Task: estimate the r²SCAN result for Nb2Co4AlSi (P4/mmm).
Answer: net spin moment 0.62 μ_B/atom